First-principles data

r2SCAN gives Ca2 Rh2 Sn1 (P4/mbm) a calculated bandgap energy of 0.0 eV.
HSE06 gives Pb2US4 (Pbam) a calculated bandgap energy of 1.9 eV.
HSE06 gives Dion–Jacobson RbPrNb2O7 (Imma) (remark: 4f levels left out) a calculated bandgap energy of 3.4 eV.
r2SCAN predicts that ScMgSn (I4/mmm) has a calculated bandgap energy of 0.0 eV.
As measured, WO3 (P21/c) has a band gap of 2.7 eV (n-type). GW (G0W0 from r²SCAN) predicts that WO3 (P63cm) has a calculated bandgap energy of 3.6 eV.
HSE06 gives RaPtH3 (C2/c) a calculated bandgap energy of 0.0 eV.
HSE06 gives C13H15N3S (Cc) a calculated bandgap energy of 3.6 eV.
HSE06 predicts that Bi1 K3 O9 Ta2 (P-3m1) has a calculated bandgap energy of 3.0 eV.
HSE06 predicts that Cs7 Fe4 Te8 (Cc) has a calculated bandgap energy of 1.5 eV.
r2SCAN gives Ga1 Si2 Y2 (P4/mbm) a calculated bandgap energy of 0.0 eV.
HSE06 gives Cu1 Se2 Te1 (Cm) a calculated bandgap energy of 0.0 eV.
r2SCAN gives Ba5 O12 Ru3 (Pnma) a calculated bandgap energy of 0.5 eV.
HSE06 predicts that PbOsO3 (Fd-3m) has a calculated bandgap energy of 0.0 eV.
In experiments on Sc2Se3 (Fddd), the band gap is 2.13 eV. HSE06 gives Sc2Se3 (P-3m1) a calculated bandgap energy of 1.9 eV.
HSE06 predicts that Ni3 Pd13 (Amm2) has a calculated bandgap energy of 0.0 eV.
HSE06 predicts that B2 O6 Pt1 Sr1 (R-3) has a calculated bandgap energy of 4.0 eV.